CuPdTiZr [#99]; r²SCAN (remark: metallic, and in good metals electrons carry most of the heat); B/G ratio: 2.36; longitudinal sound velocity vL: 5.30 km s⁻¹; vt: 2.76 km s⁻¹; vm: 3.09 km s⁻¹; Debye temperature: 362 K; theoretical minimum κL: 0.93 W/mK
IrLa3S2 [#71]; r2SCAN+rVV10 (remark: metallic, and in good metals electrons carry most of the heat); B/G ratio: 2.34; longitudinal sound velocity vL: 4.15 km s⁻¹; vt: 2.17 km s⁻¹; vm: 2.42 km s⁻¹; Debye temperature: 243 K; theoretical minimum κL: 0.54 W/mK
Hf2TiGa2 [P4/mbm]; r²SCAN (remark: metallic, and in good metals electrons carry most of the heat); B/G ratio: 1.48; longitudinal sound velocity vL: 4.97 km s⁻¹; vt: 2.96 km s⁻¹; vm: 3.28 km s⁻¹; Debye temperature: 370 K; theoretical minimum κL: 0.87 W/mK
CdMgTe2 [#122]; r2SCAN+rVV10; B/G ratio: 3.05; longitudinal sound velocity vL: 3.48 km s⁻¹; vt: 1.66 km s⁻¹; vm: 1.87 km s⁻¹; Debye temperature: 172 K; theoretical minimum κL: 0.36 W/mK
CuC3H6S3I [P-1]; r2SCAN+rVV10; B/G ratio: 2.21; longitudinal sound velocity vL: 2.93 km s⁻¹; vt: 1.56 km s⁻¹; vm: 1.74 km s⁻¹; Debye temperature: 212 K; theoretical minimum κL: 0.56 W/mK
Al7S10 [#155]; r²SCAN; B/G ratio: 1.19; longitudinal sound velocity vL: 4.98 km s⁻¹; vt: 3.13 km s⁻¹; vm: 3.45 km s⁻¹; Debye temperature: 362 K; theoretical minimum κL: 0.78 W/mK
TiCrNi6 [P-6m2]; r²SCAN (remark: metallic, and in good metals electrons carry most of the heat); B/G ratio: 2.35; longitudinal sound velocity vL: 6.18 km s⁻¹; vt: 3.22 km s⁻¹; vm: 3.60 km s⁻¹; Debye temperature: 480 K; theoretical minimum κL: 1.4 W/mK
C10H2Ag4O8 [#14]; r2SCAN+rVV10; B/G ratio: 2.84; longitudinal sound velocity vL: 3.87 km s⁻¹; vt: 1.89 km s⁻¹; vm: 2.13 km s⁻¹; Debye temperature: 282 K; theoretical minimum κL: 0.84 W/mK
Pb2O3 [#14]; r²SCAN; B/G ratio: 2.09; longitudinal sound velocity vL: 3.60 km s⁻¹; vt: 1.94 km s⁻¹; vm: 2.17 km s⁻¹; Debye temperature: 258 K; theoretical minimum κL: 0.67 W/mK
Nb2ScSr3O9 [#164]; r²SCAN (remark: metallic, and in good metals electrons carry most of the heat); B/G ratio: 1.83; longitudinal sound velocity vL: 7.48 km s⁻¹; vt: 4.21 km s⁻¹; vm: 4.68 km s⁻¹; Debye temperature: 590 K; theoretical minimum κL: 1.6 W/mK
Na5P3O10 [C2/c]; r²SCAN; B/G ratio: 1.78; longitudinal sound velocity vL: 5.35 km s⁻¹; vt: 3.03 km s⁻¹; vm: 3.37 km s⁻¹; Debye temperature: 428 K; theoretical minimum κL: 1.2 W/mK
Ni5Ti4Mg [#123]; r²SCAN (remark: metallic, and in good metals electrons carry most of the heat); B/G ratio: 3.29; longitudinal sound velocity vL: 5.60 km s⁻¹; vt: 2.60 km s⁻¹; vm: 2.93 km s⁻¹; Debye temperature: 366 K; theoretical minimum κL: 1.1 W/mK
CuFeZrHf [#216]; r²SCAN (remark: metallic, and in good metals electrons carry most of the heat); B/G ratio: 2.81; longitudinal sound velocity vL: 4.48 km s⁻¹; vt: 2.20 km s⁻¹; vm: 2.47 km s⁻¹; Debye temperature: 289 K; theoretical minimum κL: 0.76 W/mK
cubic KClO4 [F-43m]; r²SCAN; B/G ratio: 2.00; longitudinal sound velocity vL: 3.68 km s⁻¹; vt: 2.02 km s⁻¹; vm: 2.25 km s⁻¹; Debye temperature: 259 K; theoretical minimum κL: 0.64 W/mK
AgMg5Ca3 [#189]; r²SCAN (remark: metallic, and in good metals electrons carry most of the heat); B/G ratio: 2.46; longitudinal sound velocity vL: 4.61 km s⁻¹; vt: 2.37 km s⁻¹; vm: 2.65 km s⁻¹; Debye temperature: 260 K; theoretical minimum κL: 0.57 W/mK
CsH [#221]; r2SCAN+rVV10; B/G ratio: 1.28; longitudinal sound velocity vL: 2.77 km s⁻¹; vt: 1.71 km s⁻¹; vm: 1.89 km s⁻¹; Debye temperature: 188 K; theoretical minimum κL: 0.39 W/mK
Zn4Ag8Ba [#139]; r²SCAN (remark: metallic, and in good metals electrons carry most of the heat); B/G ratio: 4.35; longitudinal sound velocity vL: 3.41 km s⁻¹; vt: 1.43 km s⁻¹; vm: 1.62 km s⁻¹; Debye temperature: 182 K; theoretical minimum κL: 0.50 W/mK
CuSeO4 [#15]; r²SCAN; B/G ratio: 1.44; longitudinal sound velocity vL: 3.46 km s⁻¹; vt: 2.08 km s⁻¹; vm: 2.30 km s⁻¹; Debye temperature: 282 K; theoretical minimum κL: 0.72 W/mK
MoTiZr [#74]; r²SCAN (remark: metallic, and in good metals electrons carry most of the heat); B/G ratio: 3.99; longitudinal sound velocity vL: 5.25 km s⁻¹; vt: 2.28 km s⁻¹; vm: 2.57 km s⁻¹; Debye temperature: 290 K; theoretical minimum κL: 0.78 W/mK
Ga5ZnIr6 [#71]; r²SCAN (remark: metallic, and in good metals electrons carry most of the heat); B/G ratio: 2.55; longitudinal sound velocity vL: 4.88 km s⁻¹; vt: 2.47 km s⁻¹; vm: 2.77 km s⁻¹; Debye temperature: 345 K; theoretical minimum κL: 0.95 W/mK
Ga9Ni2Y3 [#71]; r²SCAN (remark: metallic, and in good metals electrons carry most of the heat); B/G ratio: 1.47; longitudinal sound velocity vL: 5.10 km s⁻¹; vt: 3.05 km s⁻¹; vm: 3.37 km s⁻¹; Debye temperature: 387 K; theoretical minimum κL: 0.93 W/mK
Cu6Y2Ba4O13 [#69]; r²SCAN; B/G ratio: 2.10; longitudinal sound velocity vL: 5.36 km s⁻¹; vt: 2.89 km s⁻¹; vm: 3.22 km s⁻¹; Debye temperature: 398 K; theoretical minimum κL: 1.1 W/mK
Cs2Te5 [#63]; r2SCAN+rVV10; B/G ratio: 2.14; longitudinal sound velocity vL: 2.33 km s⁻¹; vt: 1.25 km s⁻¹; vm: 1.40 km s⁻¹; Debye temperature: 120 K; theoretical minimum κL: 0.22 W/mK
AuMg3Y4 [#123]; r²SCAN (remark: metallic, and in good metals electrons carry most of the heat); B/G ratio: 1.88; longitudinal sound velocity vL: 4.24 km s⁻¹; vt: 2.37 km s⁻¹; vm: 2.64 km s⁻¹; Debye temperature: 264 K; theoretical minimum κL: 0.56 W/mK
AlCu4Zr5 [#123]; r²SCAN (remark: metallic, and in good metals electrons carry most of the heat); B/G ratio: 3.26; longitudinal sound velocity vL: 4.96 km s⁻¹; vt: 2.31 km s⁻¹; vm: 2.60 km s⁻¹; Debye temperature: 297 K; theoretical minimum κL: 0.78 W/mK
C7H8N4S [P21]; r2SCAN+rVV10; B/G ratio: 2.05; longitudinal sound velocity vL: 3.61 km s⁻¹; vt: 1.96 km s⁻¹; vm: 2.19 km s⁻¹; Debye temperature: 304 K; theoretical minimum κL: 0.91 W/mK
SnRhMg3 [#63]; r²SCAN (remark: metallic, and in good metals electrons carry most of the heat); B/G ratio: 2.10; longitudinal sound velocity vL: 4.88 km s⁻¹; vt: 2.63 km s⁻¹; vm: 2.94 km s⁻¹; Debye temperature: 325 K; theoretical minimum κL: 0.78 W/mK
NbZrTe3 [#12]; r2SCAN+rVV10 (remark: metallic, and in good metals electrons carry most of the heat); B/G ratio: 1.54; longitudinal sound velocity vL: 4.44 km s⁻¹; vt: 2.62 km s⁻¹; vm: 2.90 km s⁻¹; Debye temperature: 296 K; theoretical minimum κL: 0.63 W/mK
RbTeS3 [#2]; r2SCAN+rVV10; B/G ratio: 1.80; longitudinal sound velocity vL: 2.68 km s⁻¹; vt: 1.52 km s⁻¹; vm: 1.69 km s⁻¹; Debye temperature: 163 K; theoretical minimum κL: 0.34 W/mK
Pt3Te2 [#15]; r²SCAN (remark: metallic, and in good metals electrons carry most of the heat); B/G ratio: 3.01; longitudinal sound velocity vL: 3.80 km s⁻¹; vt: 1.82 km s⁻¹; vm: 2.05 km s⁻¹; Debye temperature: 225 K; theoretical minimum κL: 0.56 W/mK
Pt5Pd2Mg [#139]; r²SCAN (remark: metallic, and in good metals electrons carry most of the heat); B/G ratio: 2.78; longitudinal sound velocity vL: 4.38 km s⁻¹; vt: 2.16 km s⁻¹; vm: 2.43 km s⁻¹; Debye temperature: 292 K; theoretical minimum κL: 0.79 W/mK
ScHfCoSi2 [C2/m]; r²SCAN (remark: metallic, and in good metals electrons carry most of the heat); B/G ratio: 1.48; longitudinal sound velocity vL: 6.27 km s⁻¹; vt: 3.74 km s⁻¹; vm: 4.14 km s⁻¹; Debye temperature: 493 K; theoretical minimum κL: 1.2 W/mK